Simulation summary

DFT-r2SCAN gives O at the (11-24)[1-100] symmetric tilt grain boundary in hcp Ru (interstitial, 1.55 solute atoms per nm²) a shortest O–Ru interatomic distance of 1.95 angstrom, a net Bader charge of the O solute atom of -0.99 e and an expansion normal to the boundary relative to the clean boundary of 0.08 angstrom.